Calculated properties

At the HSE06 level, a Si dangling bond (backed by three O) with added F near the interface of nitrided SiO2 on Si(110) (in the amorphous SiO2, 6.1 Å away from interface 1) (remark: one site in one model; shallow levels aren't counted; a lower structure may be missing) shows a stable charge across the gap of Si of 0.00 e.